First-principles data

## m-hafnium oxide, vacancy-vacancy pair (V_O–V_Hf), 3-fold Hf-coordinated O site, mean distance 2.08 Å, total magnetic moment 0 μB for q = 0 and 1 μB for q = -1, metastable configuration for q = 0
DD-r²SCAN results
remark: a lower electronic state was found; one charge is never the lowest (negative U); such values missed their lab check
vertical emission energy if radiative (electron capture at charge 0): 0.33 eV

## Al substituting for Co at the coincidence interface of Si-terminated CoSi2(111) with N-terminated wurtzite AlN(000-1), one solute atom per 1.10 nm², matched at 9:13 surface cells, rotated by 13.9°, AlN strained by 0.7% and 0.7%
PBEsol results
remark: not checked against measurements; an idealized interface, with no sites tried inside the AlN
segregation energy from a substitutional site in bulk CoSi2 (negative if bound) (most stable site): -2.03 eV

## Si-Si bond oxidation by peracetic acid in water (Si cluster model Si(OH)3-SiH2SiH3), microsolvated by 3 additional H2O, c(etchant) = 1 mol/L, oxidation in multiple steps
B3LYP-D4/C-PCM results
remark: this method missed its lab check
Gibbs energy rise at 25 °C (between the two points that set ωB97M-V's barrier): 56.9 kJ/mol

## HfZrO4 (HZO) (Pc, #7), Y-Al pair (Y_Hf–Al_Hf), polar orthorhombic phase, Hf and Zr in alternate (001) planes, charge -1, spin 1/2, about C1 symmetry, nucleus: Hf with 7 O at 2.06 to 2.22 Å, 3.63 Å from the atom with the most spin
HSE06 results
remark: this charge is never the stable one; the isotropic part lacks core polarization
isotropic ¹⁷⁷Hf hyperfine coupling a: -8.08 MHz
axial ¹⁷⁷Hf hyperfine coupling b (A∥ = a + 2b): 0.28 MHz

## reaction Ir(MeCp)(chd)* → Ir(cyclo[C(CH2)CHCHCHCH])(chd)* + H* on Ir(211) precovered with 7.7 O per nm², 1.82 nm² cell, chd: 1,3-cyclohexadiene
RPBE//rev-vdW-DF2 results
energy of the transition state relative to the gas-phase reactant: 2.67 eV

## oxygen interstitial close to the amorphous Al2O3/amorphous InGaZnO4 interface, host a-InGaZnO4, depth from interface 1: 4.4 Å, bonded neighbors: 2 O at q = +2, 2 Ga and 1 Zn at q = -2, Fermi level: VBM of a-InGaZnO4, reservoir: O2 molecules
r²SCAN results
remark: one site in one model; includes a wider rearrangement of the stack; the defect moves or rebonds away from this site; not converged with the cell's size; not checked against measurements
formation energy (charge -2): 2.11 eV

## orthorhombic Hf0.5Zr0.5O2(100) on amorphous SiO2, added F atom (bonded to 1 Hf at 2.12 Å and 1 Zr at 2.13 Å with an angle of 123°; 0.7 Å into the orthorhombic Hf0.5Zr0.5O2 from the interface) at an O vacancy with added F (charge 0; spin moment 1 μB; 0.7 Å into the orthorhombic Hf0.5Zr0.5O2 from the interface) in a stack
HSE06 results
remark: one small model of the interface; the alloy is an ordered stand-in
intrinsic-atomic-orbital (IAO) charge of F (ground state): -0.50 e

## B- and P-doped silica glass with B:P:Si = 3:2:14 (simulated as Si28B6P4O75), reaction Si-O + HBr → Si-Br + H-O of one molecule with one Si-O bond, minimum over the sampled bonds of this type
rev-vdW-DF2 on r²SCAN+rVV10 geometries results
remark: barely checked against measurements; the glass is a bond-switching model; probably about 0.2 eV too low, to judge by coupled cluster on molecules; a higher saddle may lie on the way
transition-state energy (relative to the free gas and the empty glass): 0.65 eV